Within r2SCAN, K₂ZrO₆H₆ in R3̄, rhombohedral is found to have an electron mass (in the ab plane) of 6.0 m_e and an electron mass (along c) of 3.0 m_e.
Ti8C5 in R-3m was studied in r2SCAN, where its bulk modulus equals 180 GPa.
HfTi5Fe4 in P4/mmm was studied in r2SCAN, where its states at the Fermi level equals 0.53 per eV per atom.
Zn₂Au₂Sr₃P₄ in P3̄m1, trigonal was studied in r2SCAN, where its sunlight absorbed by an opaque piece equals 66 %, its daylight through a 10 nm film equals 36 %, its width of hyperbolic range equals 0.00 eV and its mean interband ε2 from 800 to 2500 nm equals 4.6.
Within r2SCAN, MnCrB₃ in Cmcm, orthorhombic is found to have an elastic constant (C11) of 407 GPa, an elastic constant (C12) of 73.0 GPa, an elastic constant (C13) of 117 GPa, an elastic constant (C22) of 582 GPa, an elastic constant (C23) of 93.3 GPa and an elastic constant (C33) of 566 GPa.
Within r2SCAN, AgSn₂P₃O₁₂ in R3̄, rhombohedral is found to have an electrons per atom (filled shells, Ag 4d) of 10, a band centre from the valence band top (filled shells, Ag 4d) of -0.98 eV, an electrons per atom (filled shells, Sn 5s) of 0.6, a band centre from the valence band top (filled shells, Sn 5s) of -9.29 eV, an electrons per atom (filled shells, Sn 5p) of 0.9 and a band centre from the valence band top (filled shells, Sn 5p) of -6.69 eV.
W₂CuCaO₈ in P1̄, triclinic was studied in r2SCAN, where its elastic constant (C45) equals -4.8 GPa, its elastic constant (C46) equals -11.9 GPa and its elastic constant (C56) equals -12.2 GPa.
Within r2SCAN+rVV10, Cs2Y2ZrSe6 in C2/m is found to have a distance to the next valence band of 0.00 eV.
Within r2SCAN + SOC, Pt₄Fe₃Nb₂ in C2/m, monoclinic is found to have a magnetic anisotropy constant of 1.21 MJ/m³, a magnetic anisotropy energy of 0.33 meV per magnetic atom, a magnetic anisotropy field of 4.2 T, a magnetic hardness parameter of 1.72, a bound on the energy product of 103 kJ/m³ and a spin magnetisation of 0.72 T.
Within r2SCAN, MoV₃S₆ in P6₃22, hexagonal is found to have a states at the Fermi level of 0.029 per eV per atom.
LaCu2ZnGa in I-4m2 was studied in r2SCAN, where its reflectance (450 nm) equals 52 %, its reflectance (550 nm) equals 61 %, its reflectance (633 nm) equals 66 % and its reflectance (650 nm) equals 66 %.
In₂Mg₃Ca₄ in P3̄m1, trigonal was studied in r2SCAN, where its width of hyperbolic range equals 0.00 eV and its mean interband ε2 from 800 to 2500 nm equals 36.
IrRhTi₆ in Cmmm, orthorhombic was studied in r2SCAN, where its nearest neighbours (Ti–Ir) equals 2.71 Å, its nearest neighbours (Ti–Rh) equals 2.72 Å and its nearest neighbours (Ti–Ti) equals 2.72 Å.
Rh₂PtK₂O₆ in C2/m, monoclinic was studied in r2SCAN, where its mean electron effective mass equals 1.70 m_e.
Within r2SCAN, Cr₄LaN₄ in I4/m, tetragonal is found to have a shear modulus of 130 GPa, a Young's modulus of 315 GPa, a Poisson ratio of 0.21, a density of 6.64 g/cm³, a hydrostatic bulk modulus of 183 GPa and a universal anisotropy index of 0.05.
Within r2SCAN+U+rVV10, CuPd2Cl6 in C2/c is found to have an energy above hull of 60 meV/atom and a density of 4.03 g/cm³.
ZnSc₂Se in Cmcm, orthorhombic was studied in r2SCAN, where its absorption of a small sphere in water (400 to 700 nm) equals 28 μm²/μm³ and its absorption of a small sphere in water (700 to 1350 nm) equals 8.4 μm²/μm³.
MgBa₂H₆ in P3̄m1, trigonal was studied in r2SCAN, where its distance to the next valence band equals 0.00 eV.
Within r2SCAN+rVV10, Tl3DySb2S6 in C2/m is found to have an electrons per atom (filled shells, Tl 6s) of 1.9, a band centre from the valence band top (filled shells, Tl 6s) of -4.49 eV, an electrons per atom (filled shells, Tl 6p) of 1.0, an electrons per atom (filled shells, Dy 5d) of 1.8, an electrons per atom (filled shells, Sb 5s) of 1.9 and a band centre from the valence band top (filled shells, Sb 5s) of -7.81 eV.
GaMnSe₃ in Cmc2₁, orthorhombic was studied in r2SCAN+rVV10, where its states at the Fermi level equals 0.25 per eV per atom.
Within r2SCAN shifted to the HSE06 gap + SOC, BiY₂Na₃Se₆ in C2/m, monoclinic is found to have a refractive index at 589 nm (perpendicular to the ab plane) of 2.73, a refractive index at 589 nm (along b) of 2.99 and a refractive index at 589 nm (along a) of 2.99.
Within r2SCAN+U, wadsleyite-type Mn₂GeO₄ is found to have a mean Bader basin volume (Mn) of 9.6 Å³, a mean Bader basin volume (Ge) of 8.0 Å³ and a mean Bader basin volume (O) of 13.2 Å³.
Within r2SCAN, RbPt3AlO8 in Cm is found to have a volume of 12 Å³/atom.
Within r2SCAN, Sc5PtZn4 in P4/mmm is found to have an electrons per atom (filled shells, Sc 3d) of 2.1, a band centre from the Fermi level (filled shells, Sc 3d) of -1.83 eV, an electrons per atom (filled shells, Pt 5d) of 9.0, a band centre from the Fermi level (filled shells, Pt 5d) of -3.89 eV, an electrons per atom (filled shells, Zn 3d) of 9.9 and a band centre from the Fermi level (filled shells, Zn 3d) of -7.25 eV.
ZnZr in Pnma, orthorhombic was studied in r2SCAN, where its electrons per atom (filled shells, Zr 4d) equals 3.4, its band centre from the Fermi level (filled shells, Zr 4d) equals -1.58 eV, its electrons per atom (filled shells, Zn 3d) equals 9.9 and its band centre from the Fermi level (filled shells, Zn 3d) equals -7.27 eV.
Within r2SCAN + SOC, GaNiMn₆N₂ in Fm3̄m, cubic is found to have a spin magnetisation of 2.04 T.
Sn₃Sr₁₄P₁₂ in R3, rhombohedral was studied in HSE06, where its computed band gap equals 1.7 eV.
Within r2SCAN+rVV10, C₉H₁₄N₄O in P1̄, triclinic is found to have an electrons per atom (filled shells, C 2p) of 2.8, a band centre from the valence band top (filled shells, C 2p) of -5.19 eV, an electrons per atom (filled shells, H 1s) of 0.7, a band centre from the valence band top (filled shells, H 1s) of -5.61 eV, an electrons per atom (filled shells, O 2p) of 4.1 and a band centre from the valence band top (filled shells, O 2p) of -5.94 eV.
Within r2SCAN, Ga₃InZn₃ in P6₃/mmc, hexagonal is found to have an interband ε2 (3 eV) of 8.3 and an interband ε2 (5 eV) of 1.6.
NaLa2IrO6 in P21/c was studied in r2SCAN, where its mean Bader basin volume (Na) equals 7.0 Å³, its mean Bader basin volume (La) equals 18.2 Å³, its mean Bader basin volume (Ir) equals 11.1 Å³ and its mean Bader basin volume (O) equals 13.2 Å³.
PdBaTe in I4₁md, tetragonal was studied in r2SCAN+rVV10, where its elastic constant (C11) equals 93.4 GPa, its elastic constant (C12) equals 33.2 GPa, its elastic constant (C13) equals 43.3 GPa, its elastic constant (C33) equals 113 GPa, its elastic constant (C44) equals 21.7 GPa and its elastic constant (C66) equals 25.1 GPa.
Within r2SCAN, MgSc5N6 in C2/m is found to have a states at the Fermi level of 0.26 per eV per atom.